First-principles data

Compound	System	Functional	Remark	Transition-state energy above the adsorbed reactants [eV]	ΔE‡ relative to separated reactants [eV]	Activation barrier for the reverse reaction, starting from the adsorbed products [eV]
α-cristobalite SiO2(101) slab with 4.9 single Si–OH groups per square nanometer of surface	reaction O-AlH2(NEtMe2)* + NH3 → O-AlH(NH2)(NEtMe2)* + H2 (co-reactant's ligand exchange; following O-H* + AlH3(NEtMe2) → O-AlH2(NEtMe2)* + H2; the grafted Al is bonded to one O of the surface), 1.63 nm² cell	r²SCAN+rVV10	this method missed its lab check on barriers; a lower path may exist	0.59	-0.18	0.81